Simulation summary

Compound, Symmetry, System, Theory, Lowest zone-center optical phonon frequency (negative if imaginary) [cm-1]
trigonal TaSi₂CGe₂, #156, -, PET-OMat-S (machine-learned potential), 37.59
Pb4TeSe3, Pm-3m, -2.4% uniaxial strain along [111], PET-MAD-S 1.6 (machine-learned potential), -37.05